formula & space group & system & method & remark & result \\
\hline
PbAlLa2 & Amm2 & - & MACE-MPA-0 (machine-learned potential) & - & lowest optical phonon at the zone centre (negative if imaginary) 60.43 cm⁻¹ \\
CdPb2I6 & P-31m & external pressure of 3 GPa & HSE06+D3 & - & calculated band gap 2.59 eV \\
PdYLiGe & F-43m & - & PET-OMat-S (machine-learned potential) & - & bulk modulus 88 GPa \\
PbSn3Te4 & Pm-3m & - & PBE0 & doubtful: it includes the strain energy of another functional's geometry & energy of mixing from PbTe and SnTe in the Fm-3m structure -21.64 meV/atom \\